Simulation summary

We ran optB86b-vdW on CH$_{2}$ClI (space group Pna2$_{1}$) and found that its average electron effective mass is 1.36 m₀.